DFT results

At the HSE06 level, a complex of a Sc dopant on a Hf site and a S dopant on an O site in monoclinic HfO2 (P21/c, No. 14) (most stable configuration of each charge state) (remark: its two charges lie on unlike sites or axes; not checked against measurements) shows a thermodynamic transition level ε(+3/+1) relative to the valence band maximum at a hydrostatic volumetric strain of -1.5% of 1.727 eV, a thermodynamic transition level ε(+3/+1) relative to the valence band maximum at a hydrostatic volumetric strain of +1.5% of 1.740 eV, a CTL (+3/+1) referenced to the valence band edge, -2% in-plane biaxial strain on (001) of 1.764 eV, a CTL (+3/+1) referenced to the valence band edge, +2% in-plane biaxial strain on (001) of 1.779 eV, a (+3/+1) charge transition level above the VBM at -1% strain under uniaxial stress along [100] of 1.749 eV and a (+3/+1) charge transition level above the VBM at +1% strain under uniaxial stress along [100] of 1.698 eV.